The (001) surface of WPt3Ni (space group C2/c) (8.8 Å film) was studied in r2SCAN, where its surface energy equals 2.14 J/m2. Within r2SCAN, Mn₄CuO₈ (100) (space group C2/m, no. 12) (11.3 Å film) (remark: doubtful: it includes the strain energy of another functional's geometry) is found to have a surface energy of 0.93 J/m2. CdZnO₂ (010) (space group Pna2₁, no. 33) (6.9 Å film) was studied in HSE06, where its surface energy equals 0.89 J/m2. Within optPBE-vdW, Y₄Sc₃ (101) (space group I4/mmm, no. 139) (10.2 Å film) (remark: doubtful: it includes the strain energy of another functional's geometry) is found to have a surface energy of 1.16 J/m2. The (010) surface of YCuSTe (space group P21/c) (3.7 Å film) was studied in HISS+SOC (remark: doubtful: it includes the strain energy of another functional's geometry), where its surface energy equals 0.61 J/m2. BaHOBr (010) (space group Pnma, no. 62) (8.6 Å film) was studied in PBEsol, where its surface energy equals 0.27 J/m2. Within r2SCAN+D4, Tl₃OAt (112̄0) (space group P6₃/mmc, no. 194) (10.8 Å film) is found to have a surface energy of 0.23 J/m2. Na₄SnSe₄ (001) (space group P4̄2₁c, no. 114) (3.6 Å film) was studied in WC (remark: doubtful: it includes the strain energy of another functional's geometry), where its surface energy equals 0.33 J/m2. The (11-20) surface of BaSrPtZn (space group R3m) (6.7 Å film) was studied in rMS-RPBEl (remark: doubtful: it includes the strain energy of another functional's geometry), where its surface energy equals 0.54 J/m2. NiCu₂Zn₃ (101̄0) (space group P3̄m1, no. 164) (7.1 Å film) was studied in r2SCAN, where its surface energy equals 1.50 J/m2. Within HSE06, the (100) surface of Nb5In2 (space group C2/m) (5.0 Å film) (remark: doubtful: it includes the strain energy of another functional's geometry) is found to have a surface energy of 2.08 J/m2. The (010) surface of VMoO5 (space group Cm) (3.7 Å film) was studied in PBEsol, where its surface energy equals 0.25 J/m2. Cs₂RbMnO₄ (100) (space group Imm2, no. 44) (15.7 Å film) was studied in HSE06, where its surface energy equals 0.30 J/m2. Within PBEsol, W₅Mo₃ (101̄0) (space group R32, no. 155) (6.1 Å film) is found to have a surface energy of 3.64 J/m2. Within r2SCAN+rVV10+SOC, SrCuBi (112̄0) (space group P6̄m2, no. 187) (4.5 Å film) (remark: doubtful: it includes the strain energy of another functional's geometry) is found to have a surface energy of 0.80 J/m2. Within HSE12s, Ru₂ZnO₆ (001) (space group P4₂/mnm, no. 136) (9.1 Å film) (remark: doubtful: it includes the strain energy of another functional's geometry) is found to have a surface energy of 0.14 J/m2.